aqueous equilibrium [CrO2Cl(OH)] + Cl⁻ + H2O + H⁺ ⇌ [CrO2Cl2(H2O)2] | ωB97M-V/SMD//B3LYP-D4 with no outer waters and a literature proton hydration energy (remark: not checked against measurements, and ωB97M-V/SMD's mean absolute error on binding constants is 8.1 log units) | log K value for the reaction at 25 °C -4.8 | ΔG°_rxn(25 °C) 27.6 kJ mol⁻¹